First-principles data

| Crystal | Space group | System | Functional | Result |
|---|---|---|---|---|
| MgZnO2 | Pmc21 | Mo on Mg's site, an ordered alloy | DD-RSH-CAM | nearest-neighbour Mo–O distance, charge state +4 1.73 Å; Δr(Mo) from the lattice site, q = +4 0.04 Å; nearest-neighbour Mo–O distance, charge state +3 1.80 Å; Δr(Mo) from the lattice site, q = +3 0.09 Å; nearest-neighbour Mo–O distance, charge state +2 1.90 Å; Δr(Mo) from the lattice site, q = +2 0.23 Å |
| rhombohedral lanthanum aluminate | R-3c | Mo_Al | r2SCAN | nearest-neighbour Mo–O distance, charge state 0 2.03 Å; Δr(Mo) from the lattice site, q = 0 0.00 Å; nearest-neighbour Mo–O distance, charge state -1 2.07 Å; Δr(Mo) from the lattice site, q = -1 0.00 Å |
| cubic scandium oxide | Ia-3 | Mo_i | DD-RSH-CAM | nearest-neighbour Mo–O distance, charge state 0 2.19 Å |